Calculated properties

Calculations on Zn2Si (Fm-3m) with AM05 yield a near-Fermi-level density of states (DOS, window half-width ≈ 0.2 eV) of 0.222 states/eV per atom and a Fermi-surface average of vF of 10.23 10⁵ m/s. Calculations on La6In2N (Fm-3m) with HSE yield a near-Fermi-level density of states (DOS, window half-width ≈ 0.2 eV) of 0.604 states/eV per atom. With HSE, we obtain for SrAu2GaAl (I-4m2) a near-Fermi-level density of states (DOS, window half-width ≈ 0.2 eV) of 0.406 states/eV per atom. Calculations on Ti4O5 (I4/m) (under uniaxial strain of +3% in the [001] direction) with MN12-L yield a near-Fermi-level density of states (DOS, window half-width ≈ 0.2 eV) of 0.370 states/eV per atom. With LDA, we obtain for Mo2Ni (I4/mcm) (constrained to the Nb2Ni lattice) a near-Fermi-level density of states (DOS, window half-width ≈ 0.2 eV) of 1.158 states/eV per atom. With optB88-vdW, we obtain for Ti2Pd3NiGe3 (Amm2) (-2.25% (001) biaxial strain, out-of-plane dimension fixed) a near-Fermi-level density of states (DOS, window half-width ≈ 0.2 eV) of 0.904 states/eV per atom. Calculations on CaFeIrGe2 (I-4m2) (-0.75% isotropic strain within the (100) plane) with GGA-PBEsol yield a near-Fermi-level density of states (DOS, window half-width ≈ 0.2 eV) of 0.693 states/eV per atom, a spin polarization near EF of -51.28 %, a maximum local spin moment of 0.846 Bohr magnetons, a strain energy per atom of 1.256 meV/atom and an average in-plane stress (tensile positive) of -1.627 GPa. Calculations on Fe4IrAl5 (P4/mmm) (+1.6% isotropic strain within the (001) plane) with GGA-PBEsol yield a near-Fermi-level density of states (DOS, window half-width ≈ 0.2 eV) of 0.905 states/eV per atom, a spin polarization near EF of -69.98 %, a maximum local spin moment of 0.770 Bohr magnetons, a strain energy per atom of 6.241 meV/atom and an average in-plane stress (tensile positive) of 4.889 GPa. Calculations on AgCu (R-3m) (+1.5% uniaxial strain along [0001]) with SCAN+rVV10 yield a near-Fermi-level density of states (DOS, window half-width ≈ 0.2 eV) of 0.271 states/eV per atom, a Fermi-surface average of vF of 12.83 10⁵ m/s, a strain energy per atom of 1.770 meV/atom and a uniaxial normal stress (compression negative) of 3.289 GPa. With optPBE-vdW, we obtain for PdV2Te6 (C2/m) a near-Fermi-level density of states (DOS, window half-width ≈ 0.2 eV) of 0.701 states/eV per atom. Calculations on Ir2Pt2Cu3 (C2/m) with r²SCAN yield a near-Fermi-level density of states (DOS, window half-width ≈ 0.2 eV) of 0.883 states/eV per atom. Calculations on rock-salt scandium monoselenide (-3% isotropic strain within the (111) plane) with TASK yield a near-Fermi-level density of states (DOS, window half-width ≈ 0.2 eV) of 0.546 states/eV per atom and a Fermi-surface average of vF of 6.855 10⁵ m/s. Calculations on Ta2Ni2Zn3 (C2/m) with vdW-DF-cx yield a near-Fermi-level density of states (DOS, window half-width ≈ 0.2 eV) of 0.585 states/eV per atom. With SOGGA, we obtain for Mo2IrPt5 (Amm2) (-1% isotropic strain within the (001) plane) a near-Fermi-level density of states (DOS, window half-width ≈ 0.2 eV) of 0.858 states/eV per atom, a strain energy per atom of 5.279 meV/atom and an average in-plane stress (tensile positive) of -5.673 GPa. With r²SCAN+rVV10, we obtain for TiTe2 (titanium ditelluride) (P63mc) a near-Fermi-level density of states (DOS, window half-width ≈ 0.2 eV) of 0.431 states/eV per atom. Calculations on NbWCoAl6 (P2) with GGA-PBEsol yield a near-Fermi-level density of states (DOS, window half-width ≈ 0.2 eV) of 0.517 states/eV per atom. Calculations on RhCu7 (Fm-3m) with r²SCAN yield a near-Fermi-level density of states (DOS, window half-width ≈ 0.2 eV) of 0.437 states/eV per atom. With r²SCAN+SOC, we obtain for MoFeIr2 (P4/mmm) (under uniaxial strain of -1.2% in the [001] direction) a near-Fermi-level density of states (DOS, window half-width ≈ 0.2 eV) of 0.664 states/eV per atom, a Fermi-surface average of vF of 4.073 10⁵ m/s, a strain energy per atom of 2.623 meV/atom and a uniaxial normal stress (compression negative) of -5.210 GPa. Calculations on cubic SrVO3 (Pm-3m) (+1.5% strain along the [110] axis, no transverse cell relaxation) with GGA-PBEsol yield a near-Fermi-level density of states (DOS, window half-width ≈ 0.2 eV) of 0.325 states/eV per atom, a spin polarization near EF of 10.98 %, a strain energy per atom of 2.471 meV/atom and a uniaxial normal stress (compression negative) of 5.130 GPa. Calculations on Y3Ni2MnAl3 (P-62m) with PBEsol+SOC yield a near-Fermi-level density of states (DOS, window half-width ≈ 0.2 eV) of 0.748 states/eV per atom, a maximum local spin moment of 2.559 Bohr magnetons and a magnitude of the largest atomic orbital magnetic moment of 0.017 Bohr magnetons. Calculations on TiNi3SiGe (P-6m2) with GGA-PBEsol yield a near-Fermi-level density of states (DOS, window half-width ≈ 0.2 eV) of 0.712 states/eV per atom. Calculations on In2ZnN (Cmcm) (-1.5% uniaxial strain along [100]) with LDA yield a near-Fermi-level density of states (DOS, window half-width ≈ 0.2 eV) of 0.217 states/eV per atom. Calculations on Y3ZrO (Pm-3m) with GGA-PBEsol yield a near-Fermi-level density of states (DOS, window half-width ≈ 0.2 eV) of 1.139 states/eV per atom, a shear modulus (VRH average) of 38.60 GPa, an aggregate Young's modulus Y (VRH) of 99.94 GPa, an elastic constant C11 of 108.6 GPa, an elastic constant C12 of 67.26 GPa and an elastic constant C44 of 58.56 GPa. Calculations on Co2CuNi2Al5 (Amm2) with MS1 yield a near-Fermi-level density of states (DOS, window half-width ≈ 0.2 eV) of 0.392 states/eV per atom.